DFT results

r2SCAN run on the Σ17 (530)[001] symmetric tilt grain boundary in fcc Rh finished: nearest-neighbour Rh–Rh spacing (minimum) = 2.40 angstrom